First-principles data

Task: estimate the DFT (r2SCAN) result for KFr3Br4 (Cmmm, #65) (+1.5% [010] uniaxial strain).
Answer: energy relative to the unstrained structure 0.808 meV per atom and σ (uniaxial, tension positive) 0.399 GPa

Task: estimate the DFT (PBEsol) result for B-Ta2O5 (C2/c) (+0.5% biaxial strain in the (001) plane).
Answer: energy relative to the unstrained structure 0.333 meV per atom and mean biaxial stress (tension positive) 1.371 GPa

Q: What does PET-OMat-S (machine-learned potential) give for CrTi3HfC5 (R3m, #160) (-0.75% (0001) biaxial strain)?
A: The energy relative to the unstrained structure is 1.851 meV per atom and the mean biaxial stress (tension positive) is -3.873 GPa.

Q: What does PET-OMat-S (machine-learned potential) give for Co2Ta (Fd-3m, #227) (-1.5% (001) biaxial strain)?
A: The energy relative to the unstrained structure is 6.669 meV per atom and the mean biaxial stress (tension positive) is -5.760 GPa.

Q: What does r²SCAN+D3(BJ)-ATM give for Ba2Si3O8 (dibarium trisilicate) (P21, #4) (+1.5% (001) biaxial strain)?
A: The energy relative to the unstrained structure is 2.307 meV per atom and the mean biaxial stress (tension positive) is 1.522 GPa.

Task: estimate the hybrid DFT (HSE06) result for CaNaAuGeS4 (C2) (-4.5% biaxial strain in the (010) plane) (remark: doubtful: two programs disagree under PBEsol).
Answer: energy relative to the unstrained structure 26.04 meV per atom

Q: What does MACE-MPA-0 (machine-learned potential) give for Fe (iron) (Fm-3m, #225) (shear strain of +3.6% between the [001] and [110] directions)?
A: The energy relative to the unstrained structure is 4.994 meV per atom and the shear stress σ_s is 4.310 GPa.

Q: What does PET-OMAD-S (machine-learned potential) give for AlSc2 (P63/mmc, #194) (+0.5% (10-10) biaxial strain)?
A: The energy relative to the unstrained structure is 0.401 meV per atom and the mean biaxial stress (tension positive) is 0.635 GPa.